First-principles data

Calculations on a Be substitutional on O (site 1 of 3) in γ-trititanium pentaoxide (C2/c, #15) (site fraction 1/20) with r2SCAN+rVV10 yield a density of states within about 0.4 eV of the Fermi level of 0.517 states/eV per atom.

Calculations on Rb6TeSe5 (P31m, #157) with HSE06 yield a formation energy of -1.0 eV per atom.

Calculations on Mg5Zr2Ta2 (Immm, #71) with r2SCAN yield a transverse speed of sound in a polycrystal of 2.758 km/s and an elastic Debye temperature of 328.0 K.

With PBEsol, we obtain for FeCuBi2O6 (R3, #146) (remark: not the ground state) a largest spin moment on one atom of 2.053 μB.

Calculations on Y2Au2Sn (P42/mnm, #136) with r2SCAN+rVV10 yield a density of states within about 0.4 eV of the Fermi level of 0.420 states/eV per atom.

With vdW-DF3-opt2, we obtain for a sheet of ordered HfSe0.5Te1.5 (Pm, #6) (layer count 1) a work function of 5.0 eV.

With HSE06, we obtain for Y3NiSn5 (P-62m, #189) a calculated band gap of 0.0 eV.

With HSE06, we obtain for a (110) film of Pd2AgSb (thickness: approx. 9 Å, indexing: ordered cell, substitution: Au for outermost Ag) a density of states within about 0.2 eV of the Fermi level of 0.419 states/eV per atom.

With HSE06, we obtain for the (010) face of Y2RhSi2 (C2/m, #12) (8.3 Å thick layer) a calculated band gap of 0.0 eV.

Calculations on a (110) film of NbVMn2 (about 10 Å thick, with rhenium in place of the outermost manganese) with rev-vdW-DF2 yield a calculated band gap of 0.0 eV.

Calculations on the (010) surface of Sc6Sb3AsSe2 (C2/m) (11.8 Å film) with r2SCAN yield a work function of 3.7 eV.

With r2SCAN, we obtain for a Lu substitutional on Y (14-fold site) in Y5Ir3 (P63/mcm, #193) (site fraction 1/20) a substitution energy of -0.2 eV.

Calculations on a neutral Ti vacancy (site 3 of 3) in Ti3VWC5 (R3m) (40-atom cell, from the pure elements) with SevenNet-0 (machine-learned potential) yield a formation energy of 6.4 eV.

Calculations on HfZr2 (P-62m) with MS0 yield a density of states within about 0.4 eV of the Fermi level of 0.996 states/eV per atom.

Calculations on a sheet of SnGeO3 (R-3, #148) (layer count 1) with vdW-DF yield an ionization energy of 5.6 eV.

Calculations on a Cd substitutional on Al (next to 3 As and 1 P) in Al2BPAs2 (P3m1, #156) (site fraction 1/8) with LDA yield a substitution energy of 1.6 eV.